First-principles data

Task: estimate the r²SCAN result for Li₂O₃Si in Cmc2₁.
Answer: lattice thermal conductivity along the a axis at room temperature from the Boltzmann transport equation with r2SCAN 10.89 W m-1 K-1, b-axis κl at room temperature obtained by solving the BTE with the r²SCAN functional 12.65 W m-1 K-1, κL,c(300 K) from DFT (r2SCAN) + phonon BTE 16.25 W m-1 K-1, Λ50 at room temperature (phonon BTE, r2SCAN) 45.7 nm, mean κ_lat at room temperature with no phonon–isotope scattering (r2SCAN phonon BTE) 13.45 W m-1 K-1 and proportion of heat-carrying phonon scattering due to four-phonon interactions in an r2SCAN BTE calculation at room temperature 6.8 %

Q: What does BSE on r²SCAN give for CClF3 in Cmc21?
A: The linear dichroism at the C 1s absorption edge is 20.80 Mb and the BSE core-exciton binding energy of the first C K-edge peak is 6.9 eV.

Task: estimate the HSE06 result for O₁₀Sn₃Sr₄ in I4/mmm.
Answer: computed direct band gap 4.22 eV

Task: estimate the r²SCAN+rVV10 result for the Ca₂CdHgS₄(102) surface in I4̄2m.
Answer: surface energy per unit area 0.54 J m-2